[HSE06] ZnAgPO4 (space group I-4): calculated smallest direct gap = 4.337 eV
[optB88-vdW] PbSe2 (space group I4/mcm), Zr substituting for Pb, 1 in 8 (remark: doubtful): substitution energy = -1.4 eV
[HSE06] Cu5Ag (space group P4/mmm), (110) surface plane, film 3.7 angstroms in thickness: density of states within about 0.2 eV of the Fermi level = 0.242 states/eV per atom
[HSE06] Y2GeO5 (space group C2/c), C substituting for O (site 5 of 5), 1 in 20: calculated widest gap near the Fermi level = 3.023 eV, calculated gap between filled and empty levels = 3.023 eV, net spin moment of the cell = 2 μB, largest spin moment on one atom = 1.024 μB
[HISS] Pt3HfY2Si4 (space group P-4m2): density of states within about 0.4 eV of the Fermi level = 0.234 states/eV per atom
[HSE06] La2PdCu3As4 (space group P-4m2), Y substituting for La, 1 in 8: density of states within about 0.4 eV of the Fermi level = 0.173 states/eV per atom
[HISS] Ga2InSb3 (space group Cmc21), (010) surface plane, film 11.4 angstroms in thickness: electron affinity = 4.0 eV
[LDA] MnCr2O8, neutral Mn-on-Cr antisite in a sheet, 33-atom cell (remark: doubtful): work function = 7.7 eV
[HSE06] CrMoCN (space group P3m1), (11-20) surface, 5.6 Å film (remark: doubtful: it includes the strain energy of another functional's geometry): surface energy = 3.0 J/m²
[MACE-MPA-0 (machine-learned potential)] Bi2Cs2O5 (space group P1) (remark: doubtful: it relaxed to a cell whose proportions differ from the given one's by over 8%): bulk modulus = 18 GPa
[HSE06+D3] AsNF2 (space group Cmc21): bulk modulus = 15 GPa
[AM05] Zr5SeS3 (space group Cm): density of states within about 0.4 eV of the Fermi level = 0.646 states/eV per atom